Calculated properties

fcc Ir(100) with one adsorbed Ir atom per cell, surface unit cell of area 118 Å² / PBEsol + spin-orbit coupling + Boltzmann transport (remark: the same calculation in r2SCAN missed its lab check) / diffuse scattering fraction 1 - p (0 for specular scattering): 0.514 / surface-scattering contribution to the resistivity–thickness product per surface, thick-film limit: 3.95 μΩ cm nm / diffuse-scattering cross-section of a single defect: 29.0 Å² / surface-defect resistivity increase times thickness, referred to the clean surface, per 1 nm⁻² of defects: 2.23 μΩ cm nm
bcc W(110) with one adsorbed N atom per cell, 114 Å² surface cell / PBEsol + Boltzmann transport (remark: the same calculation in r2SCAN missed its lab check) / diffuse scattering fraction 1 - p (0 for specular scattering): 0.353 / dρ/d(1/t) per surface in the thick-film limit, averaged over transport directions: 4.73 μΩ cm nm / thickness-normalized surface resistivity contribution, Δρ·t per surface, thick film, [001] current direction: 5.55 μΩ cm nm / thickness-normalized surface resistivity contribution, Δρ·t per surface, thick film, [1$\bar{1}$0] current direction: 3.92 μΩ cm nm / diffuse-scattering cross-section of a single defect: 33.3 Å² / surface-defect resistivity increase times thickness, referred to the clean surface, per 1 nm⁻² of defects: 4.47 μΩ cm nm
Al-terminated C2/m CuAl(001) with one adsorbed C atom per cell, cut with its top layer 0.22 Å above the next (Al) layer, termination variant 1, 146 Å² surface cell, cell with β = 125° / r²SCAN + Boltzmann transport (remark: this method missed its lab check on pure metals; the bare face reconstructs in this cell) / diffuse scattering fraction 1 - p (0 for specular scattering): 0.703 / dρ/d(1/t) per surface in the thick-film limit, averaged over transport directions: 16.48 μΩ cm nm / thickness-normalized surface resistivity contribution, Δρ·t per surface, thick film, [010] current direction: 12.73 μΩ cm nm / thickness-normalized surface resistivity contribution, Δρ·t per surface, thick film, [100] current direction: 20.22 μΩ cm nm / diffuse-scattering cross-section of a single defect: 19.7 Å² / surface-defect resistivity increase times thickness, referred to the clean surface, per 1 nm⁻² of defects: 4.62 μΩ cm nm
MnP-type PdSi(010) with one adsorbed F atom per cell, 137 Å² surface cell / LAK + Boltzmann transport (remark: the same calculation in r2SCAN missed its lab check on pure metals) / diffuse scattering fraction 1 - p (0 for specular scattering): 0.655 / dρ/d(1/t) per surface in the thick-film limit, averaged over transport directions: 14.83 μΩ cm nm / thickness-normalized surface resistivity contribution, Δρ·t per surface, thick film, [100] current direction: 12.07 μΩ cm nm / thickness-normalized surface resistivity contribution, Δρ·t per surface, thick film, [001] current direction: 17.58 μΩ cm nm / diffuse-scattering cross-section of a single defect: 23.0 Å² / surface-defect resistivity increase times thickness, referred to the clean surface, per 1 nm⁻² of defects: 5.20 μΩ cm nm